DFT results

formula, space group, method, result
GeSbSe, Pnna, r2SCAN+rVV10, exfoliation energy 17.1 meV/Å²; exfoliation energy 82 meV/atom; layer ionisation energy 5.67 eV
FrRb7O3, P3m1, r2SCAN+rVV10, exfoliation energy 12.0 meV/Å²; exfoliation energy 66 meV/atom; exfoliation energy from a better stacking 12.6 meV/Å²; layer states at Fermi level 0.47 per eV per atom; layer step in vacuum level 0.05 eV
Ca3MgN2, C2/m, r2SCAN+rVV10, exfoliation energy 67.8 meV/Å²; exfoliation energy 235 meV/atom; exfoliation energy from a better stacking 68.9 meV/Å²; layer states at Fermi level 0.45 per eV per atom; layer work function 3.51 eV
MoSeS, R3m, r2SCAN+rVV10, exfoliation energy 24.1 meV/Å²; exfoliation energy 73 meV/atom; layer step in vacuum level 0.74 eV; layer thickness between outermost nuclei 3.21 Å